{"compound": "NiRhSc2", "space_group": "P4/mmm", "method": "PBEsol", "near-Fermi-level density of states (DOS, window half-width ≈ 0.2 eV) [states/eV per atom]": 0.502, "mean Fermi velocity ⟨v_F⟩ [10⁵ m/s]": 4.963, "arithmetic mean of the Voigt and Reuss shear moduli [GPa]": 51.86, "aggregate Young's modulus Y (VRH) [GPa]": 137.9, "C11 [GPa]": 202.2, "C12 [GPa]": 94.62}
{"compound": "D022 Ni3V", "method": "WC", "remark": "doubtful: the average over energy may be far from the value at the Fermi level itself, and can even change the other way", "near-Fermi-level density of states (DOS, window half-width ≈ 0.2 eV) [states/eV per atom]": 0.671}
{"compound": "magnesium nitride (Mg3N2)", "space_group": "P63/mmc", "method": "PBEsol", "lowest optical-branch frequency at the BZ center (negative for an imaginary mode) [cm⁻¹]": 137.1}
{"compound": "Na2InAsI6", "space_group": "R3", "method": "PET-OMAD-S (machine-learned potential)", "remark": "without LO-TO splitting", "ω_max(Γ) [cm⁻¹]": 154}
{"compound": "HfCrPt4", "space_group": "Pmmm", "method": "r²SCAN", "remark": "not the ground state; doubtful", "arithmetic mean of the Voigt and Reuss shear moduli [GPa]": 57.56, "aggregate Young's modulus Y (VRH) [GPa]": 157.6, "isotropic Poisson ratio (VRH)": 0.369, "longitudinal wave velocity of the polycrystalline aggregate [km/s]": 3.965, "polycrystalline shear wave velocity [km/s]": 1.806, "Θ_D (elastic) [K]": 241.2}
{"compound": "Bi4SSeTe4", "space_group": "Pm", "method": "PET-OMAD-S+D3(BJ) (machine-learned potential)", "arithmetic mean of the Voigt and Reuss shear moduli [GPa]": 24.33, "aggregate Young's modulus Y (VRH) [GPa]": 62.23, "isotropic Poisson ratio (VRH)": 0.279}
{"compound": "MoTiSi4", "space_group": "F222", "method": "PET-OMat-S (machine-learned potential)", "volume [Å^3/atom]": 13.8}
{"compound": "Nb3Ta2Ti", "space_group": "P4/mmm", "method": "PET-OMAD-S (machine-learned potential)", "C44 [GPa]": 12.48, "isotropic Poisson ratio (VRH)": 0.446, "longitudinal wave velocity of the polycrystalline aggregate [km/s]": 3.891, "polycrystalline shear wave velocity [km/s]": 1.219, "Θ_D (elastic) [K]": 159.6}